DFT results

## W4Mo (R-3m)
DFT (PBE) results
atomic volume: 16.0 Å³ per atom

## MnCoPtNi (Imma), (001) in-plane biaxial strain of -3%
MACE-MPA-0 (machine-learned potential) results
atomic volume: 12.5 Å³ per atom

## Al<sub>5</sub>NP<sub>2</sub>As<sub>2</sub> (R3m)
PET-MAD-S 1.6 (machine-learned potential) results
atomic volume: 19.3 Å³ per atom

## Mn<sub>3</sub>Co<sub>3</sub>S<sub>8</sub> (R-3m)
DFT (PBE) results
atomic volume: 15.5 Å³ per atom

## Sn<sub>4</sub>Ge<sub>7</sub>Si (P3m1), (0001) in-plane biaxial strain of -1.6%
GFN1-xTB (tight binding) results
atomic volume: 26.2 Å³ per atom

## rhombohedral Zn2AsBr (R3m, #160), uniaxially strained by +2.25% along [11-20]
PET-OMAD-S (machine-learned potential) results
atomic volume: 25.1 Å³ per atom

## Au<sub>5</sub>Pd<sub>3</sub>Sn<sub>8</sub> (P-3m1), (0001) in-plane biaxial strain of +1.5%
PET-MAD-S 1.6 (machine-learned potential) results
atomic volume: 22.2 Å³ per atom

## ordered Mg<sub>0.5</sub>Cd<sub>0.5</sub>S (R3m), (0001) in-plane biaxial strain of -2%
DFT (PBEsol) results
atomic volume: 23.1 Å³ per atom

## AlBP2 (P3m1)
PBE+D3 results
atomic volume: 15.9 Å³ per atom

## YScAlN3 (P3m1), +1.2% uniaxial strain along [1-100]
PET-OMAD-S (machine-learned potential) results
atomic volume: 11.3 Å³ per atom

## CdCoMn4O8 (F-43m)
PBE+U results
atomic volume: 11.9 Å³ per atom

## Ni3Ag3Sn2 (P-4m2)
DFT (r2SCAN) results
atomic volume: 15.4 Å³ per atom